{"compound": "GaAl₂PSb₂(100) slab", "space_group": "Imm2, No. 44", "system": "10.5 Å thick", "method": "MS1", "ionization potential [eV]": 5.2}
{"compound": "Al₆As₅Sb", "space_group": "P4̄m2, No. 115", "system": "Be_Al (site 3 of 3), site fraction 1/12", "method": "DFT (PBEsol)", "remark": "doubtful", "substitution energy [eV]": 0.7}
{"compound": "Pt3Zn2", "space_group": "P4/mmm", "system": "(110) surface, 4.0 Å film", "method": "HSE06 hybrid DFT", "work function [eV]": 5.2}
{"compound": "Ba₂VS₄", "space_group": "P2₁/m, No. 11", "method": "HSE06 hybrid DFT", "largest spin moment on one atom [μB]": 1.008}
{"compound": "Mo₃S₃SeTe₂", "space_group": "Cm, No. 8", "method": "r2SCAN+D3(BJ)", "hole mass (harmonic mean over directions) [m_e]": 0.986}
{"compound": "Y₃Zn₂Al₇", "space_group": "R3̄m, No. 166", "system": "neutral Zn_Al (6-fold site), supercell size: 48 atoms", "method": "HSE12s", "density of states within about 0.4 eV of the Fermi level [states/eV per atom]": 0.276}
{"compound": "ZrMnCu4", "space_group": "F-43m", "method": "HSE06 hybrid DFT", "net moment [μB per atom]": 0.7}
{"compound": "Cd4STe3", "space_group": "P-4m2", "system": "neutral S-on-Te antisite (site 1 of 2), 32-atom cell, from the pure elements", "method": "DFT (PBEsol)", "defect formation energy [eV]": -0.4}
{"compound": "SrIrO₄(001) slab", "space_group": "C2/c, No. 15", "system": "5.1 Å thick", "method": "r2SCAN meta-GGA", "work function [eV]": 5.0}
{"compound": "Ruddlesden-Popper Ba2ZrO4", "space_group": "I4/mmm", "system": "C substituting for O (next to 2 Zr), 1 in 20", "method": "HSE06 hybrid DFT", "calculated widest gap near the Fermi level [eV]": 2.111, "calculated gap between filled and empty levels [eV]": 2.111, "net spin moment of the cell [μB]": 2}
{"compound": "Cd₂Hg₂S₃Te", "space_group": "Pm, No. 6", "system": "Ga_Hg (next to 3 S and 1 Te), site fraction 1/8", "method": "r2SCAN meta-GGA", "lattice constant a [Å]": 6.990, "lattice constant b [Å]": 4.325, "lattice constant c [Å]": 7.375, "change in volume per atom [%]": -0.581}
{"compound": "Pt₃SnSeS₇", "space_group": "Cm, No. 8", "system": "neutral v_S (site 4 of 7), supercell size: 24 atoms", "method": "r2SCAN+D3(BJ)", "mean outward shift of the defect site's first shell of neighbours [Å]": 0.036, "largest shift of a host atom [Å]": 0.071}
{"compound": "Mg3GaAlN4", "space_group": "Cc", "system": "neutral Mg vacancy (site 1 of 3), 36-atom cell", "method": "HSE06 hybrid DFT", "remark": "doubtful: a label or description may not fit the structure that was computed", "calculated widest gap near the Fermi level [eV]": 2.652, "calculated gap between filled and empty levels [eV]": 0.000, "net spin moment of the cell [μB]": 2, "largest spin moment on one atom [μB]": 0.247}
{"compound": "ZrTiPt₂Si₂", "space_group": "R3m, No. 160", "method": "DFT (PBEsol)", "elastic constant C13 [GPa]": 116.9, "elastic constant C33 [GPa]": 281.9, "elastic constant C44 [GPa]": 62.14, "Poisson's ratio (Hill average)": 0.322, "longitudinal speed of sound in a polycrystal [km/s]": 5.374, "transverse speed of sound in a polycrystal [km/s]": 2.753}
{"compound": "Y25Sb5Se18Cl2", "space_group": "P1", "system": "far pair", "method": "DFT-LDA", "remark": "doubtful: it includes the strain energy of another functional's geometry", "interaction energy of the pair (negative for attraction) [eV]": -0.210}
{"compound": "Rb₂CaThSe₄", "space_group": "P2/m, No. 10", "method": "r2SCAN meta-GGA", "lattice constant a [Å]": 7.495, "lattice constant b [Å]": 4.385, "lattice constant c [Å]": 8.330}
{"compound": "MgZnGa", "space_group": "C2/m, No. 12", "method": "r2SCAN meta-GGA", "lattice constant a [Å]": 9.810, "lattice constant b [Å]": 4.240, "lattice constant c [Å]": 6.560}
{"compound": "NiAs-type NbS", "space_group": "P63/mmc", "system": "(11-20) surface, 6.5 Å film", "method": "HSE06 hybrid DFT", "calculated band gap [eV]": 0.0}
{"compound": "BaNiRuGe₂", "space_group": "I4̄m2, No. 119", "system": "neutral Ru_Ni, 25-atom supercell, referenced to the pure elements", "method": "DFT (PBEsol)", "defect formation energy [eV]": 0.2}
{"compound": "Cd₃ZnSe₄", "space_group": "Pm, No. 6", "system": "neutral v_Cd (site 3 of 3), supercell size: 32 atoms", "method": "r2SCAN+D4", "calculated widest gap near the Fermi level [eV]": 1.302, "calculated gap between filled and empty levels [eV]": 0.000}
{"compound": "Th2Fe17H3", "space_group": "R-3m", "method": "DFT (PBEsol)", "lattice constant a [Å]": 8.434, "lattice constant c [Å]": 12.08}
{"compound": "BaBe₂ZnB₂O₆F₂", "space_group": "P3̄, No. 147", "system": "neutral v_F, supercell size: 42 atoms", "method": "optPBE-vdW", "net spin moment of the cell [μB]": 1, "largest spin moment on one atom [μB]": 0.102}
{"compound": "Sn₃Ge₇Si₂", "space_group": "P3m1, No. 156", "system": "neutral Ge_Sn (next to 1 Ge and 3 Sn), 36-atom supercell, referenced to the pure elements", "method": "PET-OMat-S (machine-learned potential)", "defect formation energy [eV]": -0.3}
{"compound": "SrNbO3", "space_group": "R-3c", "method": "r2SCAN meta-GGA", "lattice constant a [Å]": 5.710, "lattice constant c [Å]": 13.92}
{"compound": "Ir₅Cu₂", "space_group": "Immm, No. 71", "method": "PET-OMAD-S (machine-learned potential)", "bulk modulus [GPa]": 294}
{"compound": "Co2PtNi2Al5", "space_group": "P4mm", "system": "neutral Pt-on-Co antisite (site 2 of 2), 40-atom cell", "method": "r2SCAN meta-GGA", "remark": "doubtful", "net spin moment of the cell [μB]": 3.553}
{"compound": "LaZnGa₃", "system": "(100) slab, approximately 9 Å thick", "method": "DFT (PBEsol)", "lattice constant a [Å]": 4.300, "lattice constant b [Å]": 10.51, "mean distance to the nearest neighbour [Å]": 2.688, "height between the outermost atoms [Å]": 7.009}
{"compound": "SrIr2As2", "space_group": "I4/mmm", "method": "DFT (PBEsol)", "lowest optical phonon at the zone centre (negative if imaginary) [cm⁻¹]": 89.69}
{"compound": "Mg₂Cd₂SeTe₃", "space_group": "R3m, No. 160", "system": "Hg_Cd (next to 4 Te), site fraction 1/8", "method": "DFT (PBEsol)", "calculated widest gap near the Fermi level [eV]": 0.568, "calculated gap between filled and empty levels [eV]": 0.568}
{"compound": "MgHfBi(100) slab", "space_group": "P4/nmm, No. 129", "system": "8.7 Å thick", "method": "HISS+SOC", "calculated band gap [eV]": 0.0}
{"compound": "In₂GaAs₃", "space_group": "P2₁, No. 4", "method": "HISS", "calculated widest gap near the Fermi level [eV]": 0.879, "calculated gap between filled and empty levels [eV]": 0.879}
{"compound": "TaNb2Se3", "space_group": "R32", "method": "r2SCAN meta-GGA", "volume [Å³ per atom]": 18}